C15 TaV2 by PBEsol -> formation energy -0.1 eV/atom